Simulation summary

Crystal  Case  Functional  Remark  Initial-state In 1s core-level shift (CLS) from the mean In binding energy in the defect-free film [eV]  Initial-state ΔBE(In 1s) vs. the same atom without the defect [eV]
reduced-density amorphous InGaZnO₄ (ρ = 4.75 g cm⁻³)  In atom (bonded to 5 O; 3.92 Å from the defect) at an O vacancy holding one H (charge -1; as H on metal; the missing O was bonded to 2 In and 1 Ga; nearest metals Ga at 1.9 Å, In at 2.0 Å, In at 3.1 Å, Zn at 3.1 Å and In at 3.8 Å)  r²SCAN  not checked against measurements; a learned potential made the glass; it may ionize in a larger cell; metals trap two of the electrons, and in HSE06 such forms are almost never as stable as charge +1; without the cell's charged background, about 0.2 eV higher per unit of positive charge; with the core hole its sign may differ  -0.01  -0.27